monoclinic Ba2Ca3Si2N6(11-1) surface [C2/m, No. 12] / DFT-r2SCAN / surface energy γ: 0.7 J m-2